DFT results

1. Ba3SbAs (space group P21/c): r2SCAN+rVV10 shifted to the HSE06 gap long-wavelength limit of the optical refractive index n_∞ 2.99, optical dielectric constant 8.92, refractive index at 589 nm 3.54, long-wavelength birefringence 0.162, Δn at 589 nm 0.209, direct absorption onset at α = 1 μm⁻¹ 1.31 eV
2. Ca3CoRhO6 (space group P-1, #2): DFT-HSE06 calculated minimum direct energy gap 1.61 eV
3. CaFe2I8 (space group C2/m, #12): r2SCAN+U+rVV10 VB1–VB2 splitting in the spin channel of the VBM 0.01 eV
4. K2Cu3As4O12 (space group C2/m): r2SCAN+U average QTAIM charge of K 0.88 e, average QTAIM charge of Cu 1.27 e, average QTAIM charge of As 2.28 e, average QTAIM charge of O -1.22 e
5. RbHgZnF6 (space group C2/m, #12): DFT-r2SCAN zz component of the Rb electric-field-gradient tensor in its principal axis system 0.69 ×10²¹ V/m², asymmetry parameter η of the Rb EFG tensor 0.99, magnitude of the Rb quadrupole coupling constant 2.22 MHz, highest pure quadrupole resonance frequency of rubidium 1.28 MHz
6. CaCu2Al4 (space group Pnma, #62): DFT-r2SCAN avg. Bader vol. (Ca) 14.6 Å^3, avg. Bader vol. (Cu) 26.4 Å^3, avg. Bader vol. (Al) 13.5 Å^3
7. BaNi2Sb2 (space group P21/m, #11), 121Sb Mössbauer spectroscopy: DFT-r2SCAN mean IS (vs. InSb) 0.71 mm/s
8. Na2LuMoO4(PO4) (space group Ibca, #73): DFT-r2SCAN zz component of the Na electric-field-gradient tensor in its principal axis system -1.58 ×10²¹ V/m², asymmetry parameter η of the Na EFG tensor 0.49, magnitude of the Na quadrupole coupling constant 3.98 MHz, highest pure quadrupole resonance frequency of sodium 2.07 MHz, zz component of the Lu electric-field-gradient tensor in its principal axis system -6.67 ×10²¹ V/m², asymmetry parameter η of the Lu EFG tensor 1
9. TiTa2Ru (space group I4/mmm): DFT-r2SCAN N(E_F) including spin-orbit coupling 0.63 per eV per atom, atomization energy per atom with SOC 6.82 eV/atom
10. MgInGaO4 (space group Imma): DFT-r2SCAN enthalpy of formation -2.24 eV/atom
11. SrPdGe3 (space group I4mm, #107): DFT-r2SCAN average QTAIM charge of Sr 1.41 e, average QTAIM charge of Pd -0.78 e, average QTAIM charge of Ge -0.21 e
12. Cu2PdSi (space group Cmcm): DFT-r2SCAN ε_2^inter(3 eV) 10, ε_2^inter(5 eV) 6.7
13. TaFe4 (space group I4/m, #87): DFT-r2SCAN bulk modulus B_0 181 GPa
14. Y10RuAl3 (space group P63/mmc, #194): DFT-r2SCAN Re(ε) at 633 nm 2.0, ε_2 at 633 nm 20
15. TaV2Te6 (space group C2/m): r2SCAN+rVV10 magnetization M 0.39 μB/atom
16. Mg3Sc2UN6 (space group C2/m, #12): DFT-r2SCAN conduction-band effective mass along b 3.7 m_0, electron effective mass along a direction 2° from [001] 4.8 m_0, m_e* at 2° from the (100) plane normal 6.3 m_0
17. Co3Ga2Ge2 (space group Immm, #71): DFT-r2SCAN Co 3d PDOS at E_F (states/eV/Co atom) 0.59, Ga 4s PDOS at E_F (states/eV/Ga atom) 0.036, Ga 4p PDOS at E_F (states/eV/Ga atom) 0.14, Ge 4s PDOS at E_F (states/eV/Ge atom) 0.049, Ge 4p PDOS at E_F (states/eV/Ge atom) 0.16
18. CsAg2BiS3 (space group P21/c, #14): r2SCAN+rVV10 stiffness coefficient c11 63.2 GPa, stiffness coefficient c12 17.2 GPa, stiffness coefficient c13 22.9 GPa, stiffness coefficient c22 54.0 GPa, stiffness coefficient c23 23.5 GPa, stiffness coefficient c33 51.7 GPa
19. LiAc4AgO8 (space group Cmmm): DFT-r2SCAN first-neighbor distance r(Ag–O) 2.04 angstrom, first-neighbor distance r(Li–O) 2.14 angstrom, first-neighbor distance r(Ac–O) 2.47 angstrom
20. Rb2BaNp2O7 (space group I4/mmm): DFT-r2SCAN electron effective mass m_n* (density of states) 6.3 m_0, N_c at room temperature 4e+20 cm⁻³, energy separation to the next conduction band of the same spin 0.05 eV, hole effective mass 2.6 m_0, hole DOS mass m_dh 3.4 m_0, effective density of states at the valence band edge at room temperature 1.6e+20 cm⁻³
21. PtRhTe2 (space group Amm2, #38): DFT-r2SCAN enthalpy of formation -0.24 eV/atom
22. ScTi5Ru6 (space group Immm, #71): DFT-r2SCAN avg. Bader vol. (Sc) 9.3 Å^3, avg. Bader vol. (Ti) 9.3 Å^3, avg. Bader vol. (Ru) 20.1 Å^3
23. YRhIrGa2 (space group I-4m2, #119): DFT-r2SCAN average interband contribution to Im(ε) in the 800–2500 nm range 22
24. CrSeS (space group P-3m1, #164): r2SCAN+rVV10 electron mass m* in the basal (ab) plane 1.5 m_0, m_e* along c 8.6 m_0
25. C4H5AgN4S2 (space group P-1, #2): r2SCAN+rVV10 stiffness coefficient c24 4.8 GPa, stiffness coefficient c25 -3.7 GPa, stiffness coefficient c26 0.3 GPa, stiffness coefficient c34 -4.0 GPa, stiffness coefficient c35 0.5 GPa, stiffness coefficient c36 -1.4 GPa
26. BaSr5Ca6 (space group Immm, #71): DFT-r2SCAN net magnetization 0.029 T, P(E_F) -19 %
27. Sr2Pd4InSi3 (space group P-4m2, #115): DFT-r2SCAN Si 3p orbital occupancy per atom 3.0, occupied Si 3p band center relative to the Fermi level -3.05 eV
28. Ba3Al2F12 (space group Pnnm): DFT-r2SCAN E(VB) − E(VB−1) 0.00 eV
29. CsKNa2S2 (space group P4mm, #99): r2SCAN+rVV10 first-neighbor distance r(Na–S) 2.80 angstrom, first-neighbor distance r(Cs–S) 3.37 angstrom, first-neighbor distance r(K–S) 3.46 angstrom
30. PdAg6Au12 (space group R-3, #148): DFT-r2SCAN N(E_F) including spin-orbit coupling 0.29 per eV per atom
31. Zr6MoRu5 (space group Cmmm, #65): DFT-r2SCAN ε_2^inter(3 eV) 24, ε_2^inter(5 eV) 14
32. Ho2Ge2O7 (space group P41212, #92): DFT-r2SCAN electron mass m* in the basal (ab) plane 0.50 m_0, m_e* along c 0.37 m_0